Simulation summary

HSE06 hybrid DFT predicts that C1 N1 Ta4 (space group P-3m1, No. 164) has a frequency of the lowest Γ-point optical mode (negative values denote imaginary frequencies) of 72.04 cm-1. PET-MAD-S 1.6 (machine-learned potential) predicts that Ca3 F3 N1 (space group P21/m, No. 11) has a frequency of the lowest Γ-point optical mode (negative values denote imaginary frequencies) of 80.12 cm-1. HSE06 hybrid DFT predicts that Nb2C (diniobium carbide) (space group P-3m1, No. 164) (-2.4% strain applied along the [0001] axis) has a frequency of the lowest Γ-point optical mode (negative values denote imaginary frequencies) of 172.6 cm-1. EAM (force field) predicts that Ag5 Pd1 (space group Cmmm, No. 65) has a frequency of the lowest Γ-point optical mode (negative values denote imaginary frequencies) of 97.15 cm-1. DFT (PBEsol) predicts that Au1 Cs2 F6 Li1 (space group I4/mmm, No. 139) has a frequency of the lowest Γ-point optical mode (negative values denote imaginary frequencies) of 54.87 cm-1, an average electronic part of the relative permittivity of 2.764, an isotropically averaged refractive index n(λ → ∞) of 1.663 and a refractive index difference n_e − n_o of -0.122. r2SCAN meta-GGA gives ordered Hg0.6Mg0.4Se (space group R3m, No. 160) a frequency of the lowest Γ-point optical mode (negative values denote imaginary frequencies) of 17.17 cm-1. SevenNet-0 (machine-learned potential) gives Al4 Au1 Zn1 (space group I41/amd, No. 141) a frequency of the lowest Γ-point optical mode (negative values denote imaginary frequencies) of 65.16 cm-1. r2SCAN meta-GGA gives ordered Cd0.25Zn0.75Se0.75Te0.25 (space group R3m, No. 160) a frequency of the lowest Γ-point optical mode (negative values denote imaginary frequencies) of 52.47 cm-1. r2SCAN meta-GGA gives NbP (niobium phosphide) (space group Cmcm, No. 63) a frequency of the lowest Γ-point optical mode (negative values denote imaginary frequencies) of 74.65 cm-1. DFT (PBEsol) gives Al3 Mn2 V1 (space group P4/mmm, No. 123) a frequency of the lowest Γ-point optical mode (negative values denote imaginary frequencies) of 140.0 cm-1. DFT-LDA predicts that C54 titanium digermanide ((100) plane strained biaxially by -2%) has a frequency of the lowest Γ-point optical mode (negative values denote imaginary frequencies) of 89.94 cm-1. PET-MAD-S 1.6 (machine-learned potential) predicts that Al1 Cd1 Ir1 Ti1 (space group F-43m, No. 216) has a frequency of the lowest Γ-point optical mode (negative values denote imaginary frequencies) of 83.95 cm-1. HSE06 hybrid DFT gives RuNi2Cu (space group P-6m2) a frequency of the lowest Γ-point optical mode (negative values denote imaginary frequencies) of 91.32 cm-1. DFT (PBEsol) gives Cd1 Fr2 H4 (space group I4/mmm, No. 139) (remark: doubtful: two programs disagree under PBEsol) a frequency of the lowest Γ-point optical mode (negative values denote imaginary frequencies) of -58.87 cm-1. r2SCAN meta-GGA predicts that B3 P2 Sb1 (space group P-4m2, No. 115) has a frequency of the lowest Γ-point optical mode (negative values denote imaginary frequencies) of 106.2 cm-1. r²SCAN+D3(BJ)-ATM gives NiAs-type magnesium telluride (space group P63/mmc, No. 194) a frequency of the lowest Γ-point optical mode (negative values denote imaginary frequencies) of 95.44 cm-1, an average electronic part of the relative permittivity of 7.595, an isotropically averaged refractive index n(λ → ∞) of 2.756 and a refractive index difference n_e − n_o of 0.013.